r²SCAN gives lead titanium sulfide (PbTiS₃) [Pm3̄m] (under 1.5 GPa) a V/N of 21 A^3/atom. SevenNet-0 (machine-learned potential) predicts that the Co-Ni-Cu compound Co₃NiCu [R3m] (uniaxial strain ε = +0.8% along [0001]) has a V/N of 11 A^3/atom.